Relaxed structures from a DFT study of Zr(NMe2)4 adsorbed on hydroxylated wurtzite ZnO(0001), with 5.6 bridging OH per nm²

They can include metastable forms and reference structures, such as a clean host or a free molecule. Learned potentials proposed many of the starting structures, and made any amorphous part.

A slab (C8H36N4O54Zn48Zr), relaxed in r2SCAN+rVV10 with the first 54 atoms held:
151
Lattice="11.174 0 0 -5.587 9.677 0 0 0 36" pbc="T T F"
H 0.863 1.576 5
H 6.45 1.576 5
H 0.863 4.802 5
H 6.45 4.801 5
H 0.863 8.027 5
H 6.45 8.027 5
O 0.86 1.577 5.964
O 6.447 1.577 5.964
O 3.672 3.197 5.997
O 9.259 3.197 5.997
O 0.86 4.803 5.964
O 6.447 4.803 5.964
O -1.915 6.423 5.997
O 3.672 6.423 5.997
O 0.86 8.028 5.964
O 6.447 8.029 5.964
O -1.915 9.648 5.997
O 3.672 9.649 5.997
Zn 4.475 1.585 6.592
Zn 10.062 1.585 6.592
Zn 1.898 3.19 6.626
Zn 7.486 3.19 6.626
Zn -1.112 4.81 6.592
Zn 4.475 4.81 6.592
Zn -3.688 6.416 6.626
Zn 1.899 6.416 6.626
Zn -1.112 8.036 6.592
Zn 4.475 8.036 6.592
Zn -3.688 9.642 6.626
Zn 1.898 9.642 6.626
O 4.606 1.587 8.586
O 10.193 1.587 8.586
O 1.752 3.179 8.559
O 7.339 3.179 8.559
O -0.981 4.812 8.586
O 4.606 4.812 8.586
O 1.752 6.405 8.559
O 7.339 6.405 8.559
O -0.981 8.038 8.586
O 4.606 8.038 8.586
O -3.836 9.63 8.559
O 1.752 9.63 8.559
Zn 3.638 3.2 9.166
Zn 9.225 3.2 9.166
Zn -1.949 6.425 9.166
Zn 3.638 6.425 9.166
Zn -1.949 9.651 9.166
Zn 3.638 9.651 9.166
Zn 0.864 1.565 9.272
Zn 6.451 1.565 9.272
Zn 0.864 4.791 9.272
Zn 6.451 4.79 9.272
Zn 0.864 8.016 9.272
Zn 6.451 8.016 9.272
O 9.207 0.048 11.136
O 3.612 3.228 11.118
O 9.202 3.187 11.145
O -1.978 6.385 11.143
O 3.563 6.475 11.12
O -1.999 9.654 11.128
O 6.445 1.536 11.216
O 0.886 1.557 11.23
O 0.858 4.807 11.248
O 6.47 4.782 11.222
O 0.882 8.007 11.217
O 6.47 7.983 11.23
Zn 4.54 1.6 11.697
Zn 4.548 4.867 11.656
Zn -1.031 8.027 11.669
Zn 4.545 8.081 11.672
Zn 10.179 1.624 11.838
Zn -1.041 4.781 11.817
Zn 7.38 3.144 11.878
Zn 1.795 3.183 11.883
Zn 7.394 6.377 11.928
Zn -3.812 9.61 11.911
Zn 1.804 9.608 11.901
Zn 1.775 6.412 11.972
O 4.481 1.667 13.637
O 4.524 5.019 13.572
O -1.083 8.048 13.587
O 4.531 8.212 13.591
O -0.885 1.72 13.795
O 7.293 3.075 13.847
O -1.083 4.748 13.775
O 1.873 3.185 13.852
O -3.804 9.518 13.909
O 1.807 9.568 13.877
O 7.391 6.313 13.964
O 1.772 6.414 13.991
Zn 3.753 3.359 14.305
Zn -1.878 9.671 14.288
Zn 9.28 0.114 14.37
Zn 6.287 1.456 14.398
Zn 6.299 4.703 14.381
Zn -1.851 6.436 14.397
Zn 3.701 6.603 14.367
Zn 6.296 7.915 14.398
Zn 0.789 4.731 14.47
Zn 0.953 1.555 14.573
Zn 9.176 3.173 14.576
Zn 0.642 8.011 14.589
O 5.31 0.053 15.642
O 5.16 3.668 15.732
O 5.037 7.135 15.84
O -0.476 6.695 15.867
O 9.92 0.414 16.217
O 0.273 3.887 16.219
H 3.533 1.866 16.495
H 5.335 6.52 16.517
H -2.907 9.327 16.477
H 5.24 0.206 16.589
H 7.803 1.099 16.565
N 1.456 1.398 16.562
H 6.679 2.494 16.646
N 8.746 2.996 16.573
H 4.891 4.013 16.588
H -0.096 4.706 16.586
H 7.464 4.697 16.61
H -0.744 7.204 16.638
H 4.522 9.212 16.572
H 2.433 3.261 16.661
H -4.638 9.02 16.733
H -1.989 5.058 16.845
C 1.764 0.027 16.971
C 7.649 2.099 16.97
C 2.6 2.224 16.954
C 8.401 4.333 17.07
Zr -0.496 2.159 17.418
H 2.756 2.202 18.044
H 7.599 2.003 18.068
H -3.644 9.642 18.052
H 8.24 4.333 18.155
H 1.264 4.764 18.228
H 3.281 9.279 18.28
H 4.619 8.295 18.903
N 10.522 0.722 18.962
N -0.307 3.571 18.978
C 0.537 4.746 19.041
H -0.049 5.682 18.991
C 4.067 9.244 19.036
H 1.093 4.783 19.991
H 3.576 9.179 20.02
C 0.236 0.71 20.106
H 0.917 1.564 20.079
H -4.746 9.466 20.139
H 9.371 2.672 20.151
C -1.14 3.539 20.163
H -1.762 4.447 20.242
H -0.317 0.751 21.058
H -0.54 3.494 21.086

A slab (C8H36N4O54Zn48Zr), relaxed in r2SCAN+rVV10 with the first 54 atoms held:
151
Lattice="11.174 0 0 -5.587 9.677 0 0 0 36" pbc="T T F"
H 0.863 1.576 5
H 6.45 1.576 5
H 0.863 4.802 5
H 6.45 4.801 5
H 0.863 8.027 5
H 6.45 8.027 5
O 0.86 1.577 5.964
O 6.447 1.577 5.964
O 3.672 3.197 5.997
O 9.259 3.197 5.997
O 0.86 4.803 5.964
O 6.447 4.803 5.964
O -1.915 6.423 5.997
O 3.672 6.423 5.997
O 0.86 8.028 5.964
O 6.447 8.029 5.964
O -1.915 9.648 5.997
O 3.672 9.649 5.997
Zn 4.475 1.585 6.592
Zn 10.062 1.585 6.592
Zn 1.898 3.19 6.626
Zn 7.486 3.19 6.626
Zn -1.112 4.81 6.592
Zn 4.475 4.81 6.592
Zn -3.688 6.416 6.626
Zn 1.899 6.416 6.626
Zn -1.112 8.036 6.592
Zn 4.475 8.036 6.592
Zn -3.688 9.642 6.626
Zn 1.898 9.642 6.626
O 4.606 1.587 8.586
O 10.193 1.587 8.586
O 1.752 3.179 8.559
O 7.339 3.179 8.559
O -0.981 4.812 8.586
O 4.606 4.812 8.586
O 1.752 6.405 8.559
O 7.339 6.405 8.559
O -0.981 8.038 8.586
O 4.606 8.038 8.586
O -3.836 9.63 8.559
O 1.752 9.63 8.559
Zn 3.638 3.2 9.166
Zn 9.225 3.2 9.166
Zn -1.949 6.425 9.166
Zn 3.638 6.425 9.166
Zn -1.949 9.651 9.166
Zn 3.638 9.651 9.166
Zn 0.864 1.565 9.272
Zn 6.451 1.565 9.272
Zn 0.864 4.791 9.272
Zn 6.451 4.79 9.272
Zn 0.864 8.016 9.272
Zn 6.451 8.016 9.272
O 3.561 3.248 11.121
O 9.192 3.165 11.14
O -1.995 6.43 11.13
O 3.623 6.5 11.136
O 3.615 9.639 11.141
O -1.975 9.674 11.119
O 0.862 1.578 11.249
O 6.468 1.555 11.221
O 0.884 4.781 11.218
O 6.469 4.755 11.228
O 0.86 7.987 11.218
O 6.471 8.005 11.232
Zn 4.545 1.638 11.656
Zn -1.029 4.801 11.669
Zn 4.544 4.853 11.671
Zn -1.042 8.052 11.707
Zn 10.132 1.558 11.802
Zn 4.589 8.079 11.84
Zn 7.391 3.149 11.926
Zn 1.807 6.381 11.903
Zn 7.365 6.38 11.906
Zn -3.791 9.628 11.885
Zn 1.795 9.597 11.882
Zn 1.774 3.186 11.974
O 4.517 1.787 13.57
O -1.077 4.818 13.586
O 4.528 4.981 13.59
O -1.096 8.118 13.65
O 10.091 1.537 13.754
O 4.694 8.185 13.798
O 1.712 9.534 13.846
O 1.82 6.338 13.88
O 7.378 6.276 13.904
O -3.718 9.62 13.857
O 7.383 3.085 13.963
O 1.764 3.183 14
Zn 3.749 0.131 14.321
Zn -1.874 6.442 14.288
Zn 0.786 1.485 14.446
Zn 6.294 1.476 14.381
Zn 9.311 3.212 14.391
Zn 3.697 3.372 14.368
Zn 6.289 4.684 14.399
Zn 3.704 6.572 14.369
Zn 0.715 7.899 14.396
Zn 0.64 4.776 14.593
Zn 6.529 7.976 14.567
Zn 3.598 9.657 14.593
O -0.272 6.468 15.641
O 5.148 0.483 15.741
O 5.027 3.904 15.849
O -0.528 3.447 15.89
O 0.153 0.689 16.197
O 4.462 6.812 16.194
H -2.069 8.32 16.351
H 1.111 8.882 16.427
H -0.224 1.547 16.456
H 5.321 3.25 16.49
H 4.556 5.903 16.51
H 2.293 7.519 16.511
N -4.125 7.818 16.542
H 2.405 0.02 16.625
H 4.907 0.758 16.629
H -0.803 4.004 16.625
H -2.881 6.081 16.554
H -0.326 6.625 16.588
N 3.153 9.449 16.583
H 7.428 1.449 16.738
H 6.561 5.761 16.751
C 2.05 8.521 16.867
C -2.975 8.656 16.879
H 9.139 1.825 16.983
C 7.356 6.464 16.999
C 8.374 1.068 17.164
Zr 5.11 8.603 17.402
H 1.873 8.438 17.948
H -2.752 8.618 17.954
H -3.67 6.439 18.09
H 8.215 0.99 18.25
H 0.649 1.907 18.165
H 4.378 5.53 18.354
H 2.707 6.002 18.707
H 2.138 1.319 18.912
C 1.034 1.299 18.982
C 3.761 6.157 19.001
N 4.153 7.549 18.962
N -5.071 9.624 18.964
H 0.778 1.804 19.926
H 3.865 5.751 20.019
H 2.457 8.148 20.086
C 3.557 8.231 20.092
C -4.573 8.947 20.146
H 3.818 9.291 20.087
H 6.269 7.909 20.171
H -3.47 8.96 20.179
H 3.892 7.807 21.052
H -4.913 9.438 21.073
